According to HSE06 on r²SCAN+rVV10 geometries, Si-doped monoclinic ZrO₂ (P21/c) with 6.25% of cation sites substituted (clamped to the polar phase's (111) plane at 0% biaxial strain, in its own lowest orientation, one quasi-random Zr30Si2O64 cell) (remark: not checked against measurements; the monoclinic phase is strongly distorted) has a highest filled level relative to the polar Pca21 film's (aligned at the anions) of -0.19 eV and a lowest empty level relative to the polar Pca21 film's (aligned at the anions) of 0.13 eV.
According to DFT-r2SCAN, a Ga atom (bonded to 4 O; 3.42 Å from the defect) at an O vacancy (charge 0; the missing O was bonded to 2 Ga and 1 Zn; nearest metals Ga at 1.3 Å, Ga at 1.7 Å, Zn at 2.3 Å, Ga at 3.1 Å and Zn at 3.1 Å) in amorphous In-Ga-Zn-O (In:Ga:Zn = 1:3:6) (remark: not checked against measurements; a learned potential made the glass; with the core hole its sign may differ) has an initial-state Ga 1s binding-energy shift (relative to its element's mean in the defect-free film) of 0.03 eV and an initial-state Ga 1s binding-energy shift (relative to the same atom without the defect) of 0.00 eV.
According to RPBE//rev-vdW-DF2, the reaction Al(C2H5)(Cp)* → Al(Cp)* + C2H5* on Al/Ni-terminated NiAl(110) (remark: this method puts whole depositions too far uphill) has a reaction energy (each species adsorbed separately) of -0.32 eV.
At the DD-r²SCAN level, interstitial Cr in diamond cubic Si in Fd-3m (net spin 5 μB at charge +1 and 4 μB at charge 0) shows a mass-weighted displacement ΔQ between the charge states (+1/0) of 0.54 amu^½ Å and a largest displacement of an atom between the charge states (+1/0) of 0.03 Å.
At the binary-encounter-Bethe (BEB) theory on Hartree-Fock orbitals with an ωB97M-V threshold level, gaseous Ti(O)H2 (name: dihydridooxotitanium) (remark: not checked against measurements; Hartree-Fock's electronic state may differ from DFT's) shows an electron-impact ionization rate coefficient (Maxwellian electrons, kT = 2 eV) of 1.3e-16 m³/s, an electron-impact ionization rate coefficient (Maxwellian electrons, kT = 3 eV) of 1.2e-15 m³/s, an electron-impact ionization rate coefficient (Maxwellian electrons, kT = 5 eV) of 8.3e-15 m³/s and an electron-impact ionization rate coefficient (Maxwellian electrons, kT = 10 eV) of 4.3e-14 m³/s.
According to DFT-r2SCAN, Al-terminated C15 Al2Y(100) with a flat, clean surface (primitive surface cell) (remark: not checked against measurements) has a fraction of electrons reflected into another band of 0.27.
According to HSE06-D3(BJ)//r²SCAN+rVV10, the reaction O-H* + HfI4 → O-HfI3* + HI at a full inhibitor layer of bis(dimethylamino)dimethylsilane (bound by SiMe2(NMe2)2 + H* → SiC4H12N* + C2H7N; 1.7 per nm²), less one molecule per cell, on OH-terminated amorphous HfO₂ (6.7 OH nm⁻²) (1.19 nm² cell) (remark: not checked against measurements; one patch of a glass that a learned potential made; other bonds change too) has a reaction energy (from the separated reactants to the adsorbed products) of -2.86 eV and a reaction energy (from the separated reactants to the separated products) of -2.17 eV.
At the rev-vdW-DF2//r²SCAN+rVV10 level, H₂/α-cristobalite SiO₂(101), single-silanol density 4.9 nm⁻² (coverage 0.61 per nm², intact) (remark: the same calculation in r2SCAN+rVV10 missed its lab check) shows an adsorption energy (negative if bound) of -0.07 eV.
According to DFT-PBEsol, TiO₂:Al,Ta (rutile, 1 Al_Ti + 1 Ta_Ti in 8 f.u.) (lowest arrangement found, (101) film clamped to the lattice of RuO2, space group P1, the ideal rutile cell's axes, single domain at 0 K and fixed strain) (remark: the same calculation in r2SCAN+rVV10 missed its lab check; for one orientation of the dopants; undoped rutile TiO2 comes out much too soft) has a mean static permittivity of 114, a static permittivity normal to the film of 129, a static permittivity along a of 138, a static permittivity along b of 104 and a static permittivity along c of 99.3.
At the ωB97M-V without VV10//ωB97X-D3(BJ) level, gaseous RhCp(OH2) (name: aqua(cyclopentadienyl)rhodium) shows a dipole moment of 4.25 D.
According to DFT-HSE06, a Ge-for-Te substitution (Ge_Te) in rhombohedral antimony telluride (on the 6c site with 3 Sb neighbours at a mean 3.00 Å) (remark: a further charge may be stable; this method missed its lab check) has a highest stable charge of 0.00 e and a lowest stable charge of -2 e.
At the r²SCAN ΔSCF on r²SCAN+rVV10 geometries level, a C atom (in CF; bonded to F, and to 2 Ru of the surface) of reacted CF2 (split into CF (on Ru) and F (on Al)) on clean (110) surface of RuAl (coverage 1.00 per nm²) (remark: its lab check passed, but had no case like this; other products may be lower) shows a core-level C 1s binding energy (from the Fermi level, calibrated to one measured line) of 285.46 eV.
At the HSE06+rVV10 on r²SCAN+rVV10 geometries level, one Cr atom on defect-free freestanding single-layer 1H-MoSe₂ (where it lands, in a periodic sheet of 81 atoms) shows a highest filled level relative to the vacuum (on the atom's side) of -4.21 eV and a lowest empty level relative to the vacuum (on the atom's side) of -3.69 eV.
According to LAK, interstitial O in a stack of monoclinic HfO2(001) between TaN(001) electrodes (1.9 Å from the electrode's outer plane at interface 1, 7.5×10¹³ per cm²) (remark: one site in one model; the defect moves or rebonds away from this site; not checked against measurements) has a formation energy at the electrode's Fermi level (against O2 molecules) of -6.23 eV.
At the LAK on r²SCAN geometries level, Bi-doped 3C-SiC (F-43m) with 3.12% of the C sites substituted (1.5×10²¹ cm⁻³) (periodic array of neutral dopants, at the undoped r2SCAN lattice, no spin-orbit coupling) (remark: not checked against measurements) shows a Fermi level above the conduction band edge (undoped host with as many electrons in rigid bands) of 0.627 eV and a density of states at the Fermi level (undoped host with as many electrons in rigid bands) of 4e+21 per eV per cm³.
At the ωB97M-V//ωB97X-D3(BJ) level, the gas-phase dissociation SiHEt⁺ → SiH + C2H5⁺ (remark: not checked against measurements) shows a dissociation energy at 0 K of 2.93 eV.